DFT results

The V_Nb^0 defect in HfTaNbC3 in No. 156 (24-atom supercell, referenced to the pure elements) was studied in GGA-PBE, where its formation energy equals 5.7 eV. The V_O^0 defect (next to 1 Ge and 2 Sn) in ordered Sn0.5Ge0.25Si0.25O2 in No. 12 (36-atom supercell, referenced to the pure elements) was studied in LDA, where its formation energy equals 4.1 eV.